[r2SCAN+SOC] Ag4 Ba2 Bi1 Sn3 (space group P-4m2), substitutional Sb impurity at the Sn site (4-fold site), substituted fraction x = 1/12: density of states N(E) averaged over approximately EF ± 0.4 eV = 0.442 states/eV per atom
[r2SCAN+SOC] Cu2 In3 Y3 (space group P31m), neutral Cu-on-In antisite defect, supercell of 24 atoms: density of states N(E) averaged over approximately EF ± 0.4 eV = 0.613 states/eV per atom
[HSE] Cu2 Ga3 Zr2 (space group P21/m), neutral Zr self-interstitial, supercell of 28 atoms: density of states N(E) averaged over approximately EF ± 0.4 eV = 0.302 states/eV per atom
[r²SCAN] Pt5Sn2 (space group P4/mmm): density of states N(E) averaged over approximately EF ± 0.4 eV = 0.251 states/eV per atom
[r²SCAN] Pt4 Se10 Ti1 (space group P-3m1): density of states N(E) averaged over approximately EF ± 0.4 eV = 0.221 states/eV per atom
[r2SCAN+rVV10] Co2 Fe1 Ni4 Pt1 (space group P4/mmm), substitutional Pd impurity at the Pt site, substituted fraction x = 1/4: density of states N(E) averaged over approximately EF ± 0.4 eV = 0.740 states/eV per atom, spin polarization ratio near the Fermi energy = -63.95 %, cell spin magnetic moment = 41.28 μB, highest spin moment of any atom = 3.144 μB
[HSE12s] As1 Cu3 Se4 (space group I-42m), substitutional P impurity at the Se site, substituted fraction x = 1/16: density of states N(E) averaged over approximately EF ± 0.4 eV = 0.189 states/eV per atom
[DFT-LDA] Ti2AlC MAX phase: density of states N(E) averaged over approximately EF ± 0.4 eV = 0.418 states/eV per atom
[r²SCAN] LaFeCoB2 (space group I-4m2) (remark: doubtful: the average over energy may be far from the value at the Fermi level itself, and can even change the other way): density of states N(E) averaged over approximately EF ± 0.4 eV = 0.553 states/eV per atom
[r²SCAN] Mn1 Rh5 Se8 (space group I-4m2), substitutional P impurity at the Se site (next to 4 Rh), substituted fraction x = 1/16: density of states N(E) averaged over approximately EF ± 0.4 eV = 0.440 states/eV per atom, spin polarization ratio near the Fermi energy = 9.31 %, cell spin magnetic moment = 7.378 μB, highest spin moment of any atom = 4.131 μB
[HSE] Ge6 Si1 Sn3 (space group Cm), substitutional Pb impurity at the Sn site (site 1 of 3), substituted fraction x = 1/9: density of states N(E) averaged over approximately EF ± 0.4 eV = 0.018 states/eV per atom
[rev-vdW-DF2] Mo1 Ta2 W5 (space group Pbam), neutral W vacancy (site 1 of 3), supercell of 32 atoms: density of states N(E) averaged over approximately EF ± 0.4 eV = 0.553 states/eV per atom
[HSE] B2 Fe2 Nb1 Ta1 (space group Amm2): density of states N(E) averaged over approximately EF ± 0.4 eV = 0.233 states/eV per atom, spin polarization ratio near the Fermi energy = -18.82 %, highest spin moment of any atom = 2.945 μB
[DFT-LDA] Ba2 O6 Ru1 Zr1 (space group Fm-3m), neutral Zr-on-Ba antisite defect, supercell of 30 atoms: density of states N(E) averaged over approximately EF ± 0.4 eV = 0.404 states/eV per atom, spin polarization ratio near the Fermi energy = -41.11 %, cell spin magnetic moment = 3.527 μB, highest spin moment of any atom = 0.969 μB
[r²SCAN] Ag2 Al7 Y3 (space group C2/m), substitutional Ga impurity at the Al site (6-fold site), substituted fraction x = 1/21: density of states N(E) averaged over approximately EF ± 0.4 eV = 0.335 states/eV per atom
[HSE12s] Nb2V5Mo5 (space group C2/m): density of states N(E) averaged over approximately EF ± 0.4 eV = 0.740 states/eV per atom